Crystal	System	Method	Remark	Binding energy E_b of the fluorine 1s level with respect to the vacuum level of the surface without adsorbates (calibrated to one measured line) [eV]
fluorinated monoclinic HfO2(001) surface with 7.6 bridging F atoms per nm²	F atom (bonded to Si, and to Hf of the surface; one of 2 alike) of intact adsorbed SiF4, 0.95 nm⁻² coverage	PBEsol ΔSCF on r2SCAN+rVV10 geometries	its lab check passed, but had no case like this; one of several forms of this termination; the surface is metastable, as it has a lower form; at best metastable, as a reacted form is lower	691.39